MgCd3S3Se (P3m1), at 1 GPa; hybrid DFT (HSE06); calculated minimum direct band gap: 2.043 eV
InAl3P3Sb (Pmm2), with the lattice vectors of GaAl3P3Sb; GW (G₀W₀@r2SCAN); calculated minimum direct band gap: 1.728 eV
MgCdHgSe3 (Cm); r2SCAN-L; calculated minimum direct band gap: 0.905 eV
Tl2CdZnF6 (P4/mmm), +2.4% equibiaxial strain in (001); optB88-vdW; calculated minimum direct band gap: 3.783 eV